We ran DFT (PBE) on Nb1 S2 Se2 Sn1 in P2/m, #10 (remark: doubtful: it includes the strain energy of another functional's geometry) and found that its excess enthalpy over a mechanical mixture of P2/m NbSnS4 and P2/m NbSnSe4 is -3.700 meV atom⁻¹.